Simulation summary

According to r²SCAN, tetragonal CuFe4Ti5 (P4/mmm, no. 123) has an interband contribution to ε_2 at 3 eV of 23 and an interband contribution to ε_2 at 5 eV of 12. According to r²SCAN, tetragonal ZnLiRbO2 (I-4m2, no. 119) has a m_e* (DOS) of 0.35 m_0, a 300 K effective density of conduction-band states N_C of 5.2e+18 per cm³, a CB1–CB2 separation of 2.97 eV, a hole eff. mass of 3.4 m_0, a density-of-states mass m_d* for holes of 7.1 m_0 and a N_v at 300 K of 4.8e+20 per cm³.